Calculations on monoclinic Y2PtGa [P21/m, #11] with r²SCAN yield a reflectance (450 nm) of 42 %, a reflectance (550 nm) of 55 %, a reflectance (633 nm) of 58 % and a reflectance (650 nm) of 58 %.

Calculations on hexagonal HfBeSi [P63/mmc, #194] with r²SCAN yield a quadrupole coupling size (Be) of 0.072 MHz, a highest NQR line (Be) of 0.036 MHz, a field gradient Vzz (Si) of 0.63 ×10²¹ V/m² and a field gradient's asymmetry (Si) of 0.00.

With r²SCAN, we obtain for tetragonal Zr4PdSi [P4/mcc, #124] a resistivity times mean free path along worst axis of 30.4 ×10⁻¹⁶ Ω m².

Calculations on tetragonal ordered RbNaTe0.5S0.5 [P4mm, #99] with r2SCAN+SOC yield a r2SCAN gap with the coupling of 2.35 eV.

Calculations on orthorhombic Cs2AgBi [Cmcm, #63] with r2SCAN+rVV10 yield an energy of formation of -0.43 eV per atom.

Calculations on monoclinic CuCo3(PO4)4 [Pm, #6] with r2SCAN+U yield a log moment slope with log volume of -0.06 and a hydrostatic bulk modulus of 57.4 GPa.

Calculations on monoclinic CoMnO3 [C2/m, #12] with HSE06 yield a theoretical band gap of 1.89 eV.

With r2SCAN+rVV10, we obtain for tetragonal Zn2GaTe4 [I-42m, #121] an electrons per atom (filled shells, Zn 3d) of 10, a band centre from the Fermi level (filled shells, Zn 3d) of -6.76 eV, an electrons per atom (filled shells, Ga 4s) of 1.2, a band centre from the Fermi level (filled shells, Ga 4s) of -6.87 eV, an electrons per atom (filled shells, Ga 4p) of 1.9 and an electrons per atom (filled shells, Te 5s) of 1.8.